With PBEsol, we obtain for an isolated Mn adatom on Rh(110) a dTS(ad–Rh), shortest, lowest-barrier hop of 2.36 angstrom, a transition-state height above the clean surface's topmost atom, for the lowest-barrier hop of 1.20 angstrom, a q_Bader at the saddle point of the easiest hop of 0.62 e and a magnitude of the adatom's Hirshfeld magnetic moment (spin only) at the easiest hop's transition state of 4.04 μB.